First-principles data

formula	symmetry	system	method	result
Co2CuGe	P-3m1	(0001) surface	RPBE	DFT-RPBE adsorption energy E_ads of C 4.59 eV; CH3 adsorption energy (RPBE) 1.09 eV; energy of adsorption of C minus that of CH3 using the Hammer–Hansen–Nørskov revised PBE (RPBE) functional 3.51 eV
B2 GaRh(110) surface	-	-	RPBE	DFT-RPBE adsorption energy E_ads of C 3.38 eV; CH3 adsorption energy (RPBE) 1.04 eV; energy of adsorption of C minus that of CH3 using the Hammer–Hansen–Nørskov revised PBE (RPBE) functional 2.34 eV
Co2Si2Zr(103) surface	I4/mmm, #139	-	RPBE	DFT-RPBE adsorption energy E_ads of C 2.39 eV
InIr2Th2(201) surface	P4/mbm, #127	-	RPBE	DFT-RPBE adsorption energy E_ads of C 2.71 eV
BMoNi(010) surface	Cmcm, #63	-	RPBE	DFT-RPBE adsorption energy E_ads of C 1.63 eV; DFT-RPBE adsorption energy E_ads of O -0.30 eV; DFT-RPBE ΔΔE_ads(C − O) 1.93 eV
half-Heusler RuSbZr(111) surface	-	-	RPBE	DFT-RPBE adsorption energy E_ads of C 2.27 eV
Au2CuTh(100) surface	Pmmn, #59	-	RPBE	DFT-RPBE adsorption energy E_ads of C 2.41 eV; CO adsorption energy (RPBE) -1.13 eV; energy of adsorption of C minus that of CO using the Hammer–Hansen–Nørskov revised PBE (RPBE) functional 3.54 eV
IrPTh(112) surface	I41md, #109	-	RPBE	DFT-RPBE adsorption energy E_ads of C 2.67 eV
AgPtSmSn2(112) surface	P4/nmm, #129	-	RPBE	DFT-RPBE adsorption energy E_ads of C 3.46 eV; CH3 adsorption energy (RPBE) 0.78 eV; energy of adsorption of C minus that of CH3 using the Hammer–Hansen–Nørskov revised PBE (RPBE) functional 2.68 eV
C2EuRu2(111) surface	Fddd, #70	-	RPBE	DFT-RPBE adsorption energy E_ads of C 2.36 eV; DFT-RPBE adsorption energy E_ads of O -0.46 eV; DFT-RPBE ΔΔE_ads(C − O) 2.82 eV
TbNi3CuIn	R3m	(10-11) surface	RPBE	DFT-RPBE adsorption energy E_ads of C 2.33 eV
P7Pt4Si(10-11) surface	R3, #146	-	RPBE	DFT-RPBE adsorption energy E_ads of C 3.37 eV; CH3 adsorption energy (RPBE) -0.08 eV; energy of adsorption of C minus that of CH3 using the Hammer–Hansen–Nørskov revised PBE (RPBE) functional 3.45 eV
CoGaGe(001) surface	P4/nmm, #129	-	RPBE	DFT-RPBE adsorption energy E_ads of C 3.18 eV
As2P3Rh4Te3(10-11) surface	R3, #146	-	RPBE	DFT-RPBE adsorption energy E_ads of C 3.62 eV; CH3 adsorption energy (RPBE) 0.05 eV; energy of adsorption of C minus that of CH3 using the Hammer–Hansen–Nørskov revised PBE (RPBE) functional 3.57 eV
CuGe4Nd2Rh3(010) surface	C222, #21	-	RPBE	DFT-RPBE adsorption energy E_ads of C 3.09 eV; CH3 adsorption energy (RPBE) 0.67 eV; energy of adsorption of C minus that of CH3 using the Hammer–Hansen–Nørskov revised PBE (RPBE) functional 2.42 eV
CoGeSn2(100) surface	Cmce, #64	-	RPBE	DFT-RPBE adsorption energy E_ads of C 3.96 eV; CH3 adsorption energy (RPBE) 1.04 eV; energy of adsorption of C minus that of CH3 using the Hammer–Hansen–Nørskov revised PBE (RPBE) functional 2.92 eV
NiB	Cmcm	(111) surface	RPBE	DFT-RPBE adsorption energy E_ads of C 2.88 eV; DFT-RPBE adsorption energy E_ads of O -0.27 eV; DFT-RPBE ΔΔE_ads(C − O) 3.15 eV
Ho2NiSb2(001) surface	P-4m2, #115	-	RPBE	DFT-RPBE adsorption energy E_ads of C 3.74 eV; CH3 adsorption energy (RPBE) 1.22 eV; energy of adsorption of C minus that of CH3 using the Hammer–Hansen–Nørskov revised PBE (RPBE) functional 2.52 eV
LaNiGa3	I4mm	(112) surface	RPBE	DFT-RPBE adsorption energy E_ads of C 3.14 eV
MoNiP	Pnma	(210) surface	RPBE	DFT-RPBE adsorption energy E_ads of C 2.33 eV; DFT-RPBE adsorption energy E_ads of O -0.38 eV; DFT-RPBE ΔΔE_ads(C − O) 2.71 eV
La3Pt4Cu4	Immm	(011) surface	RPBE	DFT-RPBE adsorption energy E_ads of C 3.34 eV
o-B3Ni4(010) surface	-	-	RPBE	DFT-RPBE adsorption energy E_ads of C 1.11 eV; DFT-RPBE adsorption energy E_ads of O -0.97 eV; DFT-RPBE ΔΔE_ads(C − O) 2.08 eV
CoPTh(10-12) surface	P63/mmc, #194	-	RPBE	DFT-RPBE adsorption energy E_ads of C 2.10 eV